DFT results

[r2SCAN] CaNi2PtO6 in C2: cell volume per atom = 12.4 Å³/atom
[r2SCAN+rVV10] Rb2CuInCl6 in R3: cell volume per atom = 26.2 Å³/atom